Calculated properties

## Ir(111), with a quarter layer of O in fcc hollows (2×2), surface Ir atom (bonded to 9 Ir, and to O of the adsorbate; 1.2 Å below the adsorbate-free surface's top heavy atom; Ir-Ir 2.66 to 2.77 Å, Ir-adsorbate O 1.98 Å) beside reacted acetic acid (split into C2H3O (on Ir and O) and OH (on Ir)), coverage 0.98 per nm²
r2SCAN ΔSCF on r2SCAN+rVV10 geometries results
remark: other products may be lower
binding energy E$_{b}$ of the iridium 4f7/2 level with respect to the Fermi energy after calibration to one experimental line: 60.96 eV
Ir 4f7/2 core-level shift with respect to the substrate line: 0.15 eV
initial-state contribution to the Ir 4f7/2 core-level shift relative to the substrate peak: 0.13 eV
Ir 4f7/2 XPS shift due to final-state effects, measured from the substrate's own peak: 0.02 eV